First-principles data

hydroxylated (-111) surface of monoclinic ZrO2, bearing 4.5 bridging OH groups per square nanometre, reaction O-Zr(C5H5)(NMe2)2* + H2O → O-Zr(C5H5)(NMe2)(OH)* + HNMe2 (co-reactant's ligand exchange; following O-H* + ZrCp(NMe2)3 → O-Zr(C5H5)(NMe2)2* + HNMe2; the grafted Zr is bonded to two O of the surface), 1.33 nm² cell / ωB97M-V//r2SCAN+rVV10 (remark: not checked against measurements; includes a rearrangement after desorption) / desorption energy of the gaseous product -0.82 eV
Si(001)-(2×1):H, reaction H* + H* → H2(g) (recombinative desorption; both atoms leave one Si atom) with both atoms from the first of two neighbouring top atoms that aren't dimerised (SiH-H and SiH-H), 2.36 nm² cell / r2SCAN+rVV10 (remark: not checked against measurements; includes a rearrangement after desorption) / desorption energy of the gaseous product -0.18 eV
OH-terminated α-quartz SiO2(0001) (geminal silanols, 9.7 OH/nm²), etch step (*O)2SiF2 + HCl(g) + H2O(g) → (*O)SiClF2 + *OH + H2O(g) (HCl breaking the Si-O back bond, with H2O as the proton's relay), 1.44 nm² cell / HSE06-D3(BJ)//r2SCAN+rVV10 with a CCSD(T) cluster correction (remark: not checked against measurements; a better way to the gas may need less) / desorption energy of the gas-phase product 0.54 eV
Ru(0001) with 6.0 Cl per nm² on its terrace, etch step *RuO + *Cl → RuOCl(g) (the Ru is an adatom, and takes Cl from the terrace), 1.01 nm² cell / r2SCAN+rVV10 (remark: not checked against measurements; a structure isn't fully relaxed; other bonds change too; the open-shell product is less sure; the product is barely a minimum) / product desorption energy 4.25 eV
Nb(110) at a terrace loading of 3.3 F/nm², etch step *NbOF + *F → NbOF2(g) (the Nb is an adatom, and takes F from the terrace), 1.23 nm² cell / r2SCAN+rVV10 (remark: not checked against measurements; its electronic state is in doubt; the open-shell product is less sure; the product is barely a minimum) / product desorption energy 4.39 eV
β-Si3N4(0001) with 6.0 NH2 and 6.0 NH per nm², reaction N-H* + MoCl5 → N-MoCl4* + HCl (first ligand exchange), 1.50 nm² cell / HSE06-D3(BJ)//r2SCAN+rVV10 (remark: not checked against measurements; includes a rearrangement after desorption; other bonds change too) / desorption energy of the gaseous product -0.87 eV
Pt(111) at a terrace loading of 0.9 O/nm², etch step *Pt + *O → PtO(g) (the Pt is an adatom, and takes O from the terrace), 1.07 nm² cell / RPBE//r2SCAN+rVV10 (remark: not checked against measurements; its electronic state is in doubt; the open-shell product is less sure; the product is barely a minimum) / product desorption energy 1.89 eV
hydroxylated monoclinic HfO2(-111), with 2.3 terminal OH and 2.3 bridging OH per nm², reaction O-H* + MoF6 → O-MoF5* + HF (first ligand exchange), 1.31 nm² cell / rev-vdW-DF2//r2SCAN+rVV10 (remark: not checked against measurements; includes a rearrangement after desorption; other bonds change too) / desorption energy of the gaseous product -0.29 eV
fluorinated β-Ga2O3(010) with 11.6×10¹⁴ F/cm², ligand transfer F* + AlCl(CH3)2 → CH3* + AlFCl(CH3), which hands CH3 to a top Ga atom (originally bonded to 3 F and 2 O; already with 1 CH3 in place of as many F), 1.37 nm² cell / rev-vdW-DF2//r2SCAN+rVV10 (remark: not checked against measurements; includes a rearrangement after desorption; the ligand ends on another atom; the surface is metastable, as it has a lower form) / product desorption energy -0.76 eV
hydroxylated (0001) surface of α-Al2O3 with a bridging OH density of 15.3 nm⁻², reaction O-H* + O-Co(C5H5)* → (O)2Co* + CpH (later ligand exchange; following O-H* + CoCp2 → O-Co(C5H5)* + CpH; the grafted Co is bonded to one O and two OH of the surface), 1.37 nm² cell / ωB97M-V//r2SCAN+rVV10 (remark: not checked against measurements; the reference surface isn't in its lowest form; the surface rearranged as it relaxed) / desorption energy of the gaseous product 1.30 eV
Ge(100)-(2×1), with one Cl on each dimer atom, etch step (*Ge)GeCl3 + *Ge-Cl → *Ge-*Ge + GeCl4(g), where the two that stay were already bonded before the step (GeCl4 leaving, with a neighbour's Cl; once the site has reacted with 2 Cl2), 1.28 nm² cell / rev-vdW-DF2//r2SCAN+rVV10 (remark: r2SCAN+rVV10 missed its lab check on desorption; includes a rearrangement after desorption; includes the strain of a crowded layer) / product desorption energy -0.24 eV
clean InP(110), etch step *In + *PH2 + HCl(g) → *In-Cl + PH3(g) (HCl turning PH2 into PH3; once the site has reacted with 2 HCl), 1.47 nm² cell / HSE06-D3(BJ)//r2SCAN+rVV10 (remark: not checked against measurements; a better way to the gas may need less; the reference surface relaxed to a lower form) / product desorption energy 0.25 eV
otherwise clean 2×1-reconstructed Si(001) with the first atom's dimer partner replaced by one Ga atom, reaction H* + H* → H2(g) (recombinative desorption) at neighbouring atoms of two dimers in one row (Si-H and Si-H), 2.36 nm² cell / RPBE//r2SCAN+rVV10 (remark: not checked against measurements; a bare dimer is flat rather than buckled in some state; includes a rearrangement after desorption) / desorption energy of the gaseous product -0.25 eV
Co(0001) with 4.8 F per nm² on its terrace, etch step *CoF + *F → CoF2(g) (the Co is an adatom, and takes F from the terrace), 0.84 nm² cell / rev-vdW-DF2//r2SCAN+rVV10 (remark: not checked against measurements; the open-shell product is less sure) / product desorption energy 2.65 eV
otherwise clean 2×1-reconstructed Si(001) with the first atom's dimer partner replaced by one As atom, reaction H* + H* → H2(g) (recombinative desorption) at neighbouring atoms of two dimers in one row (Si-H and Si-H), 2.36 nm² cell / RPBE//r2SCAN+rVV10 (remark: not checked against measurements; a bare dimer is flat rather than buckled in some state; includes a rearrangement after desorption) / desorption energy of the gaseous product -0.23 eV